With r2SCAN meta-GGA, we obtain for V5Mo (P-3m1) (-1.2% biaxial strain in the (0001) plane) a perpendicular strain ε_⊥ along the (0001) normal of 1.948 %.
With r2SCAN meta-GGA, we obtain for rhombohedral lead tin sulfide (Pb₃SnS₄) (R3̄m) (-1.2% isotropic strain within the (0001) plane) a perpendicular strain ε_⊥ along the (0001) normal of 1.227 %.
Calculations on trigonal hafnium tin telluride (HfSn₂Te₆) (P3̄m1) (-1% isotropic strain within the (0001) plane) with r²SCAN+D3(BJ) yield a perpendicular strain ε_⊥ along the (0001) normal of 0.743 %.
Calculations on rhombohedral Al1 B4 N3 P2 (R3m) (-1% isotropic strain within the (0001) plane) with r2SCAN meta-GGA yield a perpendicular strain ε_⊥ along the (0001) normal of 0.249 %.
With HSE06 hybrid DFT, we obtain for delafossite LaCuO₂ (R3̄m) (-1.2% isotropic strain within the (0001) plane) a perpendicular strain ε_⊥ along the (0001) normal of 0.874 %.
Calculations on Mg2Hg3Se3Te2 (R3m) (+1.5% biaxial strain in the (0001) plane) with r2SCAN meta-GGA yield a perpendicular strain ε_⊥ along the (0001) normal of -1.250 %.
Calculations on 2H-niobium disulfide (P6₃/mmc) (+1.2% isotropic strain within the (0001) plane) with r²SCAN+D3(BJ) yield a perpendicular strain ε_⊥ along the (0001) normal of -0.594 %.
With r²SCAN+D3(BJ), we obtain for TiSnPtS6 (R3) (-2.4% biaxial strain in the (0001) plane) a perpendicular strain ε_⊥ along the (0001) normal of 2.384 %.
Calculations on 1T-hafnium diselenide (+0.75% isotropic strain within the (0001) plane) with r²SCAN+D3(BJ) yield a perpendicular strain ε_⊥ along the (0001) normal of -0.329 %.
Calculations on rhombohedral ordered Rb₀.₈K₀.₂H (R3̄m) (-1% isotropic strain within the (0001) plane) with r2SCAN meta-GGA yield a perpendicular strain ε_⊥ along the (0001) normal of 0.635 %.
Calculations on trigonal Ga3 In1 S1 Te3 (P3m1) (-2% isotropic strain within the (0001) plane) with r²SCAN+D3(BJ) yield a perpendicular strain ε_⊥ along the (0001) normal of 1.153 %.
With r²SCAN+D3(BJ), we obtain for trigonal Pt3 S3 Se1 Te2 (P3m1) (-2.4% isotropic strain within the (0001) plane) a perpendicular strain ε_⊥ along the (0001) normal of 5.723 %.
Calculations on rhombohedral beryllium zinc telluride (BeZnTe₂) (R3m) (+1.2% isotropic strain within the (0001) plane) with r2SCAN meta-GGA yield a perpendicular strain ε_⊥ along the (0001) normal of -0.558 %.
Calculations on Sn9Si (R3m) (+3% biaxial strain in the (0001) plane) with r2SCAN meta-GGA yield a perpendicular strain ε_⊥ along the (0001) normal of -1.377 %.
Calculations on trigonal cesium bismuth bromide (Cs₃Bi₂Br₉) (P3̄m1) (+3% isotropic strain within the (0001) plane) with HSE06 hybrid DFT yield a perpendicular strain ε_⊥ along the (0001) normal of -2.092 %.
With r2SCAN meta-GGA, we obtain for InAl5N4As2 (R3) (+2.4% biaxial strain in the (0001) plane) a perpendicular strain ε_⊥ along the (0001) normal of -1.302 %.